{"compound": "Hf2NiCu3AlGa", "space_group": "P3m1", "system": "at 7.5 GPa", "method": "vdW-DF3-opt2", "calculated band gap [eV]": 0.0}
{"compound": "tetragonal AlFeBi2O6", "space_group": "#123", "method": "WC", "calculated band gap [eV]": 0.0}